DFT results

Q: What does rMS-RPBEl give for a neutral carbon interstitial defect in HfFeB₄ in #65 (24-atom cell)?
A: The electronic DOS in a window of about ±0.4 eV centered on the Fermi energy is 0.339 states/eV per atom.

Q: What does BEEF-vdW give for a neutral yttrium vacancy defect (17-fold site) in Y₃Ru₂Al₉ in #71 (42-atom cell)?
A: The electronic DOS in a window of about ±0.4 eV centered on the Fermi energy is 0.481 states/eV per atom.

Q: What does r2SCAN give for a neutral Nb vacancy (site 5 of 5) in Nb14ZnSn in P4/mmm (32-atom cell)?
A: The electronic DOS in a window of about ±0.4 eV centered on the Fermi energy is 1.000 states/eV per atom.

Task: estimate the r2SCAN result for LuScGe₂ in #6.
Answer: electronic DOS in a window of about ±0.4 eV centered on the Fermi energy 0.442 states/eV per atom, isotropic shear modulus μ (Hill approximation) 61.97 GPa, modulus of elasticity (Hill average) 152.4 GPa, alloy formation enthalpy from the Cmcm parent compounds ScGe and LuGe 8.250 meV per atom, νH 0.230 and polycrystalline P-wave velocity 4.832 km s⁻¹

Q: What does r2SCAN give for TiTa₅W₆ in #12?
A: The electronic DOS in a window of about ±0.4 eV centered on the Fermi energy is 0.865 states/eV per atom.

Q: What does PBEsol give for LaMnRhGe₂ in #119?
A: The electronic DOS in a window of about ±0.4 eV centered on the Fermi energy is 0.692 states/eV per atom and the highest spin magnetic moment among all atomic sites is 2.669 μ_B.

Task: estimate the HSE06 result for Ca₄Mg in #9.
Answer: electronic DOS in a window of about ±0.4 eV centered on the Fermi energy 0.851 states/eV per atom

Task: estimate the r2SCAN+SOC result for a neutral tungsten-on-aluminum antisite in Nb₂WAlC₂ in #186 (48-atom cell).
Answer: electronic DOS in a window of about ±0.4 eV centered on the Fermi energy 0.386 states/eV per atom

Q: What does OFR2 give for a neutral copper-on-niobium antisite in NbCu₂ in #194 (36-atom cell)?
A: The electronic DOS in a window of about ±0.4 eV centered on the Fermi energy is 1.015 states/eV per atom.

Task: estimate the HSE06 result for substitutional aluminum on the germanium site in IrNiGe₂Si₂ in #166 (1 in 8).
Answer: electronic DOS in a window of about ±0.4 eV centered on the Fermi energy 0.219 states/eV per atom

Q: What does LDA give for MgRh₂Si in #123?
A: The electronic DOS in a window of about ±0.4 eV centered on the Fermi energy is 0.351 states/eV per atom.

Q: What does rMS-RPBEl give for Mg₃WRh₄ in #139?
A: The electronic DOS in a window of about ±0.4 eV centered on the Fermi energy is 0.393 states/eV per atom.